First-principles data

| Formula | Space group | Method | Remark | ΔH_f [eV atom⁻¹] |
|---|---|---|---|---|
| CaMnGa₃ | P4/mmm | GGA-PBE | - | -0.25 |
| Zr₂W₂C₃ | R3m | WC | doubtful: it includes the strain energy of another functional's geometry | -0.55 |